Calculated properties

Within DFT-PBEsol, CdZn3S2Se2 [Pm] is found to have a directional harmonic mean hole mass ⟨1/mh*⟩⁻¹ of 0.251 mₑ.

Within SevenNet-l3i5 (machine-learned potential), a nanosheet of MoTaW2Se8 is found to have an E_mix (reference: WMoSe4 and WTaSe4 sheets of the same type) of -3.293 meV atom⁻¹.

L12 FeNi3 (111) (8.2 Å thick film) was studied in vdW-DF-C09 (remark: doubtful: it includes the strain energy of another functional's geometry), where its surface energy σ equals 2.8 J m-2.

A neutral C vacancy (site 1 of 5) in SnSi4C5 [R3m] (40-atom cell, from the pure elements) was studied in DFT (LDA), where its defect formation energy equals 3.6 eV.

Within DFT-PBEsol, InAlSc3YN6 [Pmm2] is found to have a mean Al–neighbor distance (6 nearest neighbors) of 2.220 angstrom.

The (100) surface of beta-Ga2O3 [C2/m] (11.9 Å film) was studied in PW91 (remark: doubtful: it includes the strain energy of another functional's geometry), where its surface energy σ equals 0.5 J m-2.

Within r2SCAN+D3(BJ), TaNb3S8 [P-3m1] is found to have an atomic volume of 19 Å³ per atom.

Within DFT-PBEsol, CoMoB [P-62m] is found to have a density of states N(E) averaged over approximately EF ± 0.4 eV of 0.835 states/eV per atom, a spin polarization around the Fermi energy of -3.80 % and a maximum local spin moment of 0.152 Bohr magnetons.